DFT results

r²SCAN gives SnTaFe2 [Fm-3m] a bulk modulus B of 168 GPa.

r2SCAN with spin–orbit coupling gives C10H10AgN3O5 [P-1] a spin-splitting energy ΔE (VB) of 0.00 meV, a valence-band spin-splitting coefficient α of 0.00 eV Å, a conduction-band spin splitting of 0.00 meV and a conduction band spin splitting parameter α_c of 0.00 eV Å.

r2SCAN+rVV10 predicts that Sn4Sb2AsSe [Fmm2] has a small-sphere absorption in water over the 400–700 nm range of 9.8 μm²/μm³ and a small-sphere absorption in water over the 700–1350 nm range of 3.7 μm²/μm³.

r2SCAN+rVV10 gives black P a rigidity modulus of 22.5 GPa, a Young's modulus of 55.5 GPa, a Poisson ratio of 0.23, a calculated density of 2.61 g/cc, a B of 25.0 GPa and a universal elastic anisotropy index of 12. Experiment gives P (Cmce) a Young's modulus of 46 GPa (black phosphorus, suspended few-layer flakes 4-30 nm thick, in high vacuum, AFM nanoindentation), a density of 2.7 g/cm³ (black, 293 K) and a bulk modulus of 30.4 GPa (black, 298 K, isothermal). Experiment gives P (white, I-43m) a shear modulus of 1.77 GPa and a Poisson's ratio of 0.335.

r2SCAN+rVV10 predicts that NpMnCsS3 [P2_1/m] has a principal component of the electric field gradient at the cesium site of -6.43 ×10²¹ V/m², a Cs quadrupolar asymmetry parameter η_Q of 0.65, a size of the Cs NMR quadrupolar coupling C_Q of 0.533 MHz, a highest NQR transition frequency for Cs of 0.109 MHz, a principal component of the electric field gradient at the manganese site of -3.28 ×10²¹ V/m² and a Mn quadrupolar asymmetry parameter η_Q of 0.79.

r²SCAN predicts that ZnMg3Sr [P2_1/m] has a mean Sr Bader volume of 22.2 Å3, a mean Mg Bader volume of 20.9 Å3 and a mean Zn Bader volume of 44.2 Å3.

r²SCAN gives Zn3Ca2 [Cmcm] a distance between nearest zinc atoms of 2.52 Å and a nearest-neighbour Ca–Zn distance of 3.09 Å.

r2SCAN+rVV10 predicts that C14H18BrNO3S [P-1] has an electron mass 16° off the [110] direction of 6.1 mₑ and an electron mass 5° off the [1−10] direction of 8.7 mₑ.

r²SCAN predicts that RbCm(SO4)2 [P2/c] has a nearest-neighbour S–O distance of 1.45 Å, a minimum Cm–O interatomic distance of 2.37 Å and a nearest-neighbour Rb–O distance of 3.00 Å.

r²SCAN gives Li2CaSi [Pmmn] a 3p-projected electron count per Si site in the occupied bands of 4.4 and an E_F-referenced center of mass of the occupied Si 3p partial DOS of -1.28 eV.

r²SCAN predicts that In3Na2RbBr6 [C2/m] has a band gap E_g neglecting spin-orbit coupling (r2SCAN) of 2.76 eV.

r²SCAN predicts that MgLaSi3 [Cmcm] has an interband contribution to ε_2 at 3 eV of 16 and an interband contribution to ε_2 at 5 eV of 8.5.

HSE06 predicts that NiP2Se6 [C2] has a calculated bandgap energy of 0.7 eV.

r²SCAN predicts that Pt2PdSrO6 [Cmmm] has a band-gap shift per unit pressure of 16.0 meV/GPa, a calculated derivative of the band gap with respect to ln V of -3.09 eV, a calculated hydrostatic deformation potential of the lowest direct gap (dE/d ln V) of -2.95 eV and a B of 193 GPa.

r2SCAN shifted to the HSE06 gap with spin–orbit coupling gives Pb4GeTeS4 [R3m] a static refractive index n(0) of 4.59, an ε_inf of 21.0, a refractive index n (λ = 589 nm) of 4.91, an optical anisotropy Δn in the long-wavelength limit of 0.096, a double refraction for 589 nm light of 0.248 and an optical absorption edge at 1 μm⁻¹ (direct transitions only) of 0.53 eV.

r2SCAN+rVV10 predicts that IrBa2Si [R3m] has a plasma energy ħω_p of 3.03 eV, a root mean square (RMS) electron velocity on the Fermi surface of 3.82 ×10⁵ m/s, a figure of merit ρ_0λ of 22.2 ×10⁻¹⁶ Ω m², an ω_p,min of 1.12 eV, a highest plasma frequency ω_p in any direction of 3.62 eV and a ρ × λ (best axis) of 15.6 ×10⁻¹⁶ Ω m².